Simulation summary

Calculations on monoclinic SrC2O5 in C2, No. 5 with HSE06 yield a calculated Eg (direct) of 6.92 eV, a crystal density of 2.84 g/cc and a formation energy ΔEcp relative to the most competing phases of 98 meV per atom. With HSE06, we obtain for cubic Rb2TaSbO6 in Fm-3m, No. 225 a calculated Eg (direct) of 3.98 eV.